KBa2AgO4 (space group I4/mmm); G0W0 from r2SCAN; theoretical Eg,dir − Eg (G0W0, no excitonic effects): 0.00 eV
NaYOsH6 (space group F-43m); G0W0 from r2SCAN; theoretical Eg,dir − Eg (G0W0, no excitonic effects): 0.05 eV